Simulation summary

According to SevenNet-l3i5 (machine-learned potential), Cu$_{2}$CoTi (Fmmm) has a second-order elastic constant C$_{44}$ of 80.76 GPa, a Poisson's ratio (Voigt–Reuss–Hill average) of 0.398, a longitudinal acoustic velocity (polycrystalline average) of 5.081 km s⁻¹, a polycrystalline transverse sound velocity of 2.089 km s⁻¹ and a Debye temperature (elastic) of 304.6 K. At the PET-OMat-S (machine-learned potential) level, ZnTl$_{2}$SiTe$_{4}$ (I$\bar{4}$2m) shows a second-order elastic constant C$_{44}$ of 9.05 GPa, a Poisson's ratio (Voigt–Reuss–Hill average) of 0.284, a longitudinal acoustic velocity (polycrystalline average) of 2.286 km s⁻¹, a polycrystalline transverse sound velocity of 1.256 km s⁻¹ and a Debye temperature (elastic) of 131.3 K.